1. orthorhombic Zr3AlN (No. 63): PBEsol G 93 GPa, Young modulus 229 GPa
2. stannite Cu2ZnGeTe4: r2SCAN+rVV10 proportion of the equilibrium crystal habit covered by {001} faces 9.6 %
3. trigonal Ca3Mg2Au2P4 (No. 164): the study of doping limits (r2SCAN, against HSE06's band edges) CBM energy minus n-type Fermi-level pinning energy 0.059 eV
4. orthorhombic La2CuSi3 (No. 69): r2SCAN G 69 GPa, Young modulus 166 GPa
5. monoclinic Co3Ir7 (No. 12): r2SCAN enthalpy of formation 0.04 eV per atom
6. (010) orthorhombic PbSnS2 surface (No. 31): r2SCAN+rVV10 γ_surf 0.26 J/m^2
7. Zr3O2 (R-3c): r2SCAN+rVV10 bulk modulus K 193 GPa
8. BaGdO2 (R-3m): BEEF-vdW mean atomic volume 18.0 Å^3/atom
9. (22-3) monoclinic Be8Sn8SbAs12P3 surface (No. 5): r2SCAN (remark: may be polar) γ_surf 0.86 J/m^2
10. tetragonal In2SbP (No. 115): r2SCAN+rVV10 ρ 5.32 g cm⁻³, E_compound − E_competing phases 51 meV atom⁻¹, cohesive energy 3.13 eV per atom
11. AgCuF3 (P21/c), (001) surface: r2SCAN+U+rVV10 ionization potential 7.12 eV
12. (21-32) hexagonal SrRh3Zn2 surface (No. 191): r2SCAN+rVV10 γ_surf 1.77 J/m^2